Within r2SCAN with half a core hole, an O atom (neighbours Ga at 1.86 Å (which has 5 O), Ga at 1.88 Å (4 O), In at 2.31 Å (4 O), In at 2.42 Å (6 O); 3.77 Å from the defect) at an O vacancy (charge 0; the missing O was bonded to 3 In and 1 Zn; nearest metals In at 1.7 Å, Zn at 1.7 Å, In at 2.3 Å, In at 2.6 Å and Ga at 3.6 Å) in amorphous form of InGaZnO$_{4}$ (1 eV broadening, energy scale calibrated to ZnO's measured peak) (remark: such values missed their lab check; a learned potential made the glass) is found to have an oxygen K-edge photoabsorption onset (defined by σ reaching 0.25 Mb) of 532.36 eV, a center of mass of the O K-edge XAS spectrum between 528 and 548 eV of 539.01 eV, a X-ray absorption peak energy E$_{p}$ (O K edge, 1st of 2 peaks) of 534.8 eV and an energy of the 2nd of 2 maxima in the oxygen K-edge X-ray absorption spectrum of 540.0 eV.